Simulation summary

1. trigonal FeCoSi (P3m1, no. 156), +2% biaxial strain in the (11-20) plane: r²SCAN D(E) averaged from about 0.2 eV below to about 0.2 eV above E_F 0.254 states/eV per atom, spin polarization near E_F 82.16 %, maximum atom-resolved spin moment 2.869 Bohr magnetons
2. ScNi2Zn (P4/mmm): HSE D(E) averaged from about 0.2 eV below to about 0.2 eV above E_F 0.253 states/eV per atom, mean magnitude of the group velocity on the Fermi surface 7.253 10⁵ m/s, shear modulus (VRH average) 50.05 GPa, Young's modulus (Voigt–Reuss–Hill average) 132.8 GPa, elastic constant C11 163.8 GPa, elastic constant C12 135.1 GPa
3. tetragonal Ti2Ir4Ni2B (I4/mmm, no. 139): GGA-PBEsol D(E) averaged from about 0.2 eV below to about 0.2 eV above E_F 0.626 states/eV per atom, shear modulus (VRH average) 108.0 GPa, Young's modulus (Voigt–Reuss–Hill average) 286.6 GPa, elastic constant C11 487.9 GPa, elastic constant C12 184.9 GPa, elastic constant C13 190.6 GPa
4. trigonal Co2AlSi2 (P-3m1, no. 164), -3% biaxial strain in the (0001) plane, other dimensions held: r²SCAN D(E) averaged from about 0.2 eV below to about 0.2 eV above E_F 0.252 states/eV per atom, strain energy 33.41 meV/atom, mean in-plane normal stress in the tension-positive convention -15.80 GPa
5. PtCo3Ga4 (R3), on the lattice of PtPd3Ga4: LAK D(E) averaged from about 0.2 eV below to about 0.2 eV above E_F 0.418 states/eV per atom, spin polarization near E_F -51.76 %, maximum atom-resolved spin moment 1.622 Bohr magnetons
6. tetragonal Cu2YMnSe4 (I-42m, no. 121): GGA-PBEsol D(E) averaged from about 0.2 eV below to about 0.2 eV above E_F 0.515 states/eV per atom, spin polarization near E_F 99.17 %, maximum atom-resolved spin moment 3.638 Bohr magnetons
7. LiMoPO (Pmma), +2.4% biaxial strain in the (100) plane, other dimensions held: HSE D(E) averaged from about 0.2 eV below to about 0.2 eV above E_F 0.286 states/eV per atom
8. hexagonal ScTe (P63/mmc, no. 194): HSE D(E) averaged from about 0.2 eV below to about 0.2 eV above E_F 0.407 states/eV per atom
9. tetragonal IrPtCo3Al5 (P4mm, no. 99): GGA-PBEsol (remark: doubtful) D(E) averaged from about 0.2 eV below to about 0.2 eV above E_F 0.392 states/eV per atom
10. trigonal CuInNiSn2 (P3m1, no. 156): r²SCAN D(E) averaged from about 0.2 eV below to about 0.2 eV above E_F 0.396 states/eV per atom
11. rhombohedral CaSn2Bi2 (R-3m, no. 166): BEEF-vdW D(E) averaged from about 0.2 eV below to about 0.2 eV above E_F 0.089 states/eV per atom
12. monoclinic MnFe2Co3 (C2/m, no. 12): r²SCAN D(E) averaged from about 0.2 eV below to about 0.2 eV above E_F 0.427 states/eV per atom, spin polarization near E_F -35.99 %, maximum atom-resolved spin moment 3.318 Bohr magnetons